Calculated properties

We ran PBE0-D3(BJ)//ωB97X-D3(BJ) on the gas-phase protolysis Ga(C2H5)2F + HF → Ga(C2H5)F2 + C2H6 and found that its molar reaction enthalpy ΔrH at T = 298 K is -102.6 kJ/mol. When the gas-phase ligand exchange Rh(CH3)2Cl + Al(CH3)3 → Rh(CH3)3 + Al(CH3)2Cl is calculated with CCSD(T)//ωB97X-D3(BJ) (remark: not checked against measurements), the molar reaction enthalpy ΔrH at T = 298 K is -96.5 kJ/mol. We ran PBE0-D3(BJ)//ωB97X-D3(BJ) on the gas-phase formation of InH(CH₃)₂ and GeH₃CH₃ from In(CH₃)₃ and GeH₄ via ligand exchange (remark: not checked against measurements) and found that its molar reaction enthalpy ΔrH at T = 298 K is -8.9 kJ/mol. We ran ωB97M-V//ωB97X-D3(BJ) on the gas-phase oxidative addition Rh(EtCp) + GeH4 → RhH(EtCp)(GeH3) (remark: this method missed its lab check on transition metals' reaction enthalpies; a species has a lower isomer) and found that its molar reaction enthalpy ΔrH at T = 298 K is -164.0 kJ/mol, its Gibbs free energy of reaction at 100 °C and 1 bar is -102.7 kJ/mol, its Gibbs free energy of reaction at 200 °C and 1 bar is -86.0 kJ/mol, its Gibbs free energy of reaction at 300 °C and 1 bar is -69.4 kJ/mol and its Gibbs free energy of reaction at 400 °C and 1 bar is -53.0 kJ/mol. When the exchange reaction TaI₅(g) + Al(N(CH₃)₂)3(g) → Ta(N(CH₃)₂)I4(g) + Al(N(CH₃)₂)2I(g) is calculated with ωB97M-V//ωB97X-D3(BJ) (remark: not checked against measurements), the molar reaction enthalpy ΔrH at T = 298 K is -90.0 kJ/mol, the Gibbs free energy of reaction at 100 °C and 1 bar is -101.6 kJ/mol, the Gibbs free energy of reaction at 200 °C and 1 bar is -104.6 kJ/mol, the Gibbs free energy of reaction at 300 °C and 1 bar is -107.6 kJ/mol and the Gibbs free energy of reaction at 400 °C and 1 bar is -110.6 kJ/mol. We ran CCSD(T)//ωB97X-D3(BJ) on the gas-phase formation of Sc(C₂H₅)₂Cl and Zn(C₂H₅)Cl from Sc(C₂H₅)Cl₂ and Zn(C₂H₅)₂ via ligand exchange (remark: not checked against measurements) and found that its molar reaction enthalpy ΔrH at T = 298 K is 64.1 kJ/mol. We ran PW6B95-D3(BJ)//ωB97X-D3(BJ) on the gas-phase formation of SiClF₃ and SiCl₃F from SiF₄ and SiCl₄ via ligand exchange (remark: not checked against measurements) and found that its molar reaction enthalpy ΔrH at T = 298 K is 3.7 kJ/mol. We ran PW6B95-D3(BJ)//ωB97X-D3(BJ) on the gas-phase formation of TaH₃I₂ and BH₂I from TaH₂I₃ and BH₃ via ligand exchange (remark: not checked against measurements) and found that its molar reaction enthalpy ΔrH at T = 298 K is 86.2 kJ/mol. We ran r2SCAN-D4//ωB97X-D3(BJ) on the gas-phase protolysis RuCp2 + PH3 → Ru(PH2)Cp + CpH (remark: the same calculation in ωB97M-V missed its lab check on transition metals' reaction enthalpies) and found that its molar reaction enthalpy ΔrH at T = 298 K is 231.6 kJ/mol. We ran r2SCAN-D4//ωB97X-D3(BJ) on the gas-phase protolysis MoF5 + (CH3)2NNH2 → Mo(CH3N(CH3)NH)F4 + HF (remark: the same calculation in ωB97M-V missed its lab check on transition metals' reaction enthalpies) and found that its molar reaction enthalpy ΔrH at T = 298 K is -56.4 kJ/mol. We ran PBE0-D3(BJ)//ωB97X-D3(BJ) on the gas-phase reaction of Pt(CH₃)₂(CO)₂ with GeH₄ giving the oxidative-addition product PtH(GeH₃)(CH₃)₂(CO)₂ (remark: the same calculation in ωB97M-V missed its lab check on transition metals' reaction enthalpies) and found that its molar reaction enthalpy ΔrH at T = 298 K is 25.6 kJ/mol. We ran ωB97M-V//ωB97X-D3(BJ) on the gas-phase insertion Ti(CH3)2Cp2 + SiCl2 → Ti(SiCl2CH3)(CH3)Cp2 (remark: this method missed its lab check on transition metals' reaction enthalpies) and found that its molar reaction enthalpy ΔrH at T = 298 K is -236.8 kJ/mol, its Gibbs free energy of reaction at 100 °C and 1 bar is -165.2 kJ/mol, its Gibbs free energy of reaction at 200 °C and 1 bar is -145.8 kJ/mol, its Gibbs free energy of reaction at 300 °C and 1 bar is -126.5 kJ/mol and its Gibbs free energy of reaction at 400 °C and 1 bar is -107.3 kJ/mol. When the ligand exchange Zr(N(CH₃)₂)4 + BH₃ → ZrH(N(CH₃)₂)3 + BH₂N(CH₃)₂ in the gas phase is calculated with PW6B95-D3(BJ)//ωB97X-D3(BJ) (remark: not checked against measurements), the molar reaction enthalpy ΔrH at T = 298 K is -78.8 kJ/mol. When the gas-phase insertion reaction of GeH₂ with HfF₄ giving Hf(GeH₂F)F₃ is calculated with ωB97M-V//ωB97X-D3(BJ) (remark: this method missed its lab check on transition metals' reaction enthalpies; the bond is only partly broken in the product), the molar reaction enthalpy ΔrH at T = 298 K is -55.6 kJ/mol, the Gibbs free energy of reaction at 100 °C and 1 bar is -3.6 kJ/mol, the Gibbs free energy of reaction at 200 °C and 1 bar is 10.8 kJ/mol, the Gibbs free energy of reaction at 300 °C and 1 bar is 25.1 kJ/mol and the Gibbs free energy of reaction at 400 °C and 1 bar is 39.3 kJ/mol. When the gas-phase protolysis W(OH)2Br3 + H2O → W(OH)3Br2 + HBr is calculated with r2SCAN-D4//ωB97X-D3(BJ) (remark: the same calculation in ωB97M-V missed its lab check on transition metals' reaction enthalpies; strong spin-orbit coupling is left out), the molar reaction enthalpy ΔrH at T = 298 K is 8.7 kJ/mol. When the gas-phase oxidative addition Pt(CH2CHCH2)2 + CH3CH2I → Pt(CH2CHCH2)2(C2H5)I is calculated with PW6B95-D3(BJ)//ωB97X-D3(BJ) (remark: the same calculation in ωB97M-V missed its lab check on transition metals' reaction enthalpies), the molar reaction enthalpy ΔrH at T = 298 K is -7.5 kJ/mol.